CH2NCH2(a) → CH2NCH(a) + H(a) on the Pt(111) facet
functional: harmonic transition-state theory on optB88-vdW//rev-vdW-DF2
remark: the same calculation in rev-vdW-DF2 missed its lab check on barriers
log₁₀ of the forward rate constant kf (s⁻¹) at 200 °C: 5.3
log₁₀ of the forward rate constant kf (s⁻¹) at 300 °C: 6.8
log₁₀ of the forward rate constant kf (s⁻¹) at 400 °C: 7.8
log10 of the reverse reaction rate per site in s⁻¹ at unit coverages and 300 °C: 5.4

reaction (CH3)2NNH2* → N(CH3)2* + NH2* on Rh(111) precovered with 1.9 (MeCp) per nm², surface cell area 1.57 nm²
functional: harmonic transition-state theory on RPBE//rev-vdW-DF2
remark: may be too fast, as any rise to the separated fragments isn't counted; the reactant is unbound in this method, so this means little
log₁₀ of the forward rate constant kf (s⁻¹) at 200 °C: 7.6
log₁₀ of the forward rate constant kf (s⁻¹) at 300 °C: 8.5
log₁₀ of the forward rate constant kf (s⁻¹) at 400 °C: 9.1

loss of one H atom from adsorbed CHNH to the Al/Ru-terminated RuAl(110) surface, leaving CNH* and H*
functional: harmonic transition-state theory on r2SCAN+rVV10//rev-vdW-DF2
remark: the same calculation in rev-vdW-DF2 missed its lab check on barriers; the slab's lower magnetic state isn't used
log₁₀ of the forward rate constant kf (s⁻¹) at 200 °C: 8.1
log₁₀ of the forward rate constant kf (s⁻¹) at 300 °C: 9.2
log₁₀ of the forward rate constant kf (s⁻¹) at 400 °C: 10.1
log10 of the reverse reaction rate per site in s⁻¹ at unit coverages and 300 °C: 6.0

surface reaction CH3CH(CH3)NCH_ads → CH3C(CH3)NCH_ads + H_ads on NiSi(010) terminated by both Ni and Si atoms (axis convention b < a < c)
functional: harmonic transition-state theory on optB88-vdW//rev-vdW-DF2
remark: the same calculation in rev-vdW-DF2 missed its lab check on barriers
log₁₀ of the forward rate constant kf (s⁻¹) at 200 °C: 7.5
log₁₀ of the forward rate constant kf (s⁻¹) at 300 °C: 8.3
log₁₀ of the forward rate constant kf (s⁻¹) at 400 °C: 8.9
log10 of the reverse reaction rate per site in s⁻¹ at unit coverages and 300 °C: 9.3